formula  space group  case  theory  surface energy per unit area [J m⁻²]
HfLa₄As₅ (1 0 0) surface  No. 79  4.7 Å film  DFT (PBEsol)  1.13
η-Ni₃Ti (0001) surface  -  18.5 Å film  MEAM (force field)  2.10